DFT results

ZrRhSb (Pnma), compare: structure
functional: PBEsol against the same structure relaxed again
PBEsol energy relative to the lower-energy structure in its trial report: 159 meV/atom

orthorhombic GdLiSiO4 (Pnma, #62), compare: structure
functional: PBEsol against the same structure relaxed again
PBEsol energy relative to the lower-energy structure in its trial report: 26 meV/atom

anatase-type ZrO2, compare: structure
functional: PBEsol against the same structure relaxed again
PBEsol energy relative to the lower-energy structure in its trial report: 52 meV/atom

tetragonal Ni2UP2 (I4/mmm, #139), compare: structure
functional: PBEsol against the same structure
PBEsol energy relative to the lower-energy structure in its trial report: 20 meV/atom

pyrochlore Sc2Si2O7 (Fd-3m, #227), compare: structure
functional: PBEsol against the same structure relaxed again
PBEsol energy relative to the lower-energy structure in its trial report: 19 meV/atom

monoclinic NiP2 (C2/c), compare: structure
functional: PBEsol against the same structure relaxed again
PBEsol energy relative to the lower-energy structure in its trial report: 56 meV/atom

NiAs-type BaO (P6_3/mmc, #194), compare: structure
functional: PBEsol against the same structure relaxed again
PBEsol energy relative to the lower-energy structure in its trial report: 3 meV/atom

orthorhombic RuLaSi2 (Cmcm, #63), compare: structure
functional: PBEsol against the same structure relaxed again
PBEsol energy relative to the lower-energy structure in its trial report: 12 meV/atom